* Pb2SeTe (11-20) [#166], 4.4 Å thick film: HSE06 ionization energy 5.07 eV
* Ga2Te3 [Cc], (010) surface, 19.3 Å film: PBEsol+D3 (remark: doubtful: it includes the strain energy of another functional's geometry) surface energy γ 0.45 J m-2